First-principles data

Ag₂GeHgS₂Te₂ (Fmm2, #42)
functional: HSE06
volume per atom: 27.9 Å3/atom

cobalt phosphosulfide (Pmn2₁, #31), uniaxial strain ∥ [100]: +1%
functional: r2SCAN
volume per atom: 13.5 Å3/atom